Crystal  Space group  Functional  ρ [g/cm³]  Energy above the lowest-energy combination of other phases [meV per atom]  Cohesive energy [eV per atom]  DOS at the Fermi level [per eV per atom]
MgZrZn2  P4/mmm  r2SCAN+rVV10  5.80  48  3.03  0.37